Calculated properties

a-In–Ga–Zn–O with cation ratio In:Ga:Zn = 1:4:1, O atom (neighbours Ga at 1.85 Å (which has 4 O), Ga at 1.88 Å (4 O), Ga at 1.89 Å (5 O); 3.83 Å from the defect) at an O vacancy (charge +2; the missing O was bonded to 1 In and 2 Ga; nearest metals Ga at 2.1 Å, In at 2.1 Å, Ga at 2.6 Å, Ga at 3.0 Å and In at 3.5 Å) by LAK with a full core hole on r2SCAN geometries (remark: such values missed their lab check; a learned potential made the glass) → O K-edge onset energy relative to that of the same atom in the defect-free cell 0.39 eV, O K-edge absorption centroid shift relative to the same atom without the defect -0.30 eV
amorphous In-Ga-Zn oxide (In:Ga:Zn = 4:2:3), hydroxyl's O at interstitial H (charge +1) by r2SCAN with a full core hole (remark: such values missed their lab check; a learned potential made the glass; some sites aren't minima in HSE06; some sites include a lasting rearrangement of the glass) → mean shift of the O K-edge absorption onset for the 6 sites coordinated by 2 In and 1 Zn, relative to the same atom in the defect-free structure 1.81 eV, shift of the O K-edge absorption onset relative to the same atom without the defect, mean over the 4 sites bonded to 3 In 2.09 eV, mean O K-edge XAS centroid shift over 24 sites, relative to the same atom in the defect-free structure 0.93 eV, ΔE_centroid (O K-edge XAS, same atom with defect minus without, min over 24 sites) 0.45 eV, O K-edge absorption centroid shift relative to the same atom without the defect, maximum over 24 sites 1.41 eV
amorphous In-Ga oxide (In:Ga = 1:2), O atom (neighbours Ga at 1.80 Å (which has 4 O), Ga at 1.88 Å (4 O), In at 2.13 Å (5 O); 1.42 Å from the defect) at an O vacancy (charge +2; the missing O was bonded to 1 In and 2 Ga; nearest metals Ga at 1.7 Å, Ga at 1.9 Å, In at 2.2 Å, In at 3.2 Å and Ga at 3.5 Å) by LAK with a full core hole on r2SCAN geometries (remark: such values missed their lab check; a learned potential made the glass) → O K-edge onset energy relative to that of the same atom in the defect-free cell 0.35 eV, O K-edge absorption centroid shift relative to the same atom without the defect -0.24 eV
amorphous oxide of In and Ga in the atomic ratio 3:1, O atom (neighbours Ga at 1.86 Å (which has 4 O), In at 2.09 Å (5 O), In at 2.22 Å (5 O); 2.57 Å from the defect) at an O vacancy (charge 0; the missing O was bonded to 3 In and 1 Ga; nearest metals Ga at 1.6 Å, In at 2.0 Å, In at 2.3 Å, In at 2.7 Å and Ga at 3.4 Å) by r2SCAN with half a core hole (remark: such values missed their lab check; a learned potential made the glass; it may ionize in a larger cell) → O K-edge onset energy relative to that of the same atom in the defect-free cell -0.64 eV, O K-edge absorption centroid shift relative to the same atom without the defect -0.16 eV